Simulation summary

## the Al vacancy on Al/Lu-terminated L12 Al3Lu(100), ideal cut, lowest-energy termination
PBEsol results
remark: the same calculation in r2SCAN missed its lab check on pure metals' adatoms
migration barrier: 2.49 eV
activation energy of diffusion, formation plus migration (stoichiometric crystal at 300 °C): 3.68 eV

## shorted parallel-plate capacitor made of (0001)-oriented WZ Al0.75Sc0.25N and (111)-oriented, carbon-terminated TaC electrodes, 8 cation planes thick, ordered alloy with zigzag chains of the rarer cation, rock-salt TaC strained to fit the film, abrupt single-domain model, at the interface that the polarization points away from
r2SCAN+rVV10 results
remark: not checked against measurements
areal density of contacts from the film's N to the electrode's C: 11.1 per nm²
shortest length of contacts from the film's N to the electrode's C: 1.43 Å
mean length of contacts from the film's N to the electrode's C: 1.46 Å
areal density of contacts from the film's Sc to the electrode's C: 8.4 per nm²
shortest length of contacts from the film's Sc to the electrode's C: 2.31 Å
mean length of contacts from the film's Sc to the electrode's C: 2.31 Å